First-principles data

## V2TiBaO8 (space group #119), under 6 GPa pressure
DFT-r2SCAN results
calculated band gap: 1.78 eV

## ZnMgS2 (space group #8)
DFT-PBEsol results
calculated band gap: 2.72 eV

## rutile NiF2 (space group P42/mnm)
B3LYP results
calculated band gap: 5.61 eV
lab value: band gap 9.0 eV

## Zr2SrBaO6 (space group #65)
DFT-PBEsol results
calculated band gap: 3.12 eV

## SnSrF2I2, isolated sheet
LDA (VWN) results
calculated band gap: 2.18 eV

## CaMgB8 (space group Pmn21), -1.5% biaxial strain in the (001) plane, other dimensions held
DFT-PBE results
remark: doubtful: the gap is so narrow that the bands may be crossed or inverted
calculated band gap: 0.08 eV

## VWO4 (space group #65), ↑↓↑↓ spin stacking of (010) planes
DFT-PBEsol results
calculated band gap: 0.00 eV

## W7Ta (space group P-4m2)
PW91 results
calculated band gap: 0.00 eV

## CdPbSeTe (space group #160), -1.5% axial strain in the [11-20] direction
DFT-HSE06 results
calculated band gap: 0.53 eV

## Ni3PtSi4 (space group #26), +1% axial strain in the [100] direction
DFT-PBE results
calculated band gap: 0.00 eV

## TiVSiN (space group #160), under 1.5 GPa pressure
DFT-PBE results
calculated band gap: 0.00 eV

## wurtzite-derived orthorhombic zinc tin nitride (space group #33)
HSE06@PBE results
calculated band gap: 1.33 eV